* CoNi3Te8 (R-3, No. 148): vdW-DF-cx (remark: doubtful: it includes the strain energy of another functional's geometry) mixing enthalpy with respect to Pa-3 NiTe2 and Pa-3 CoTe2 -1.691 meV/atom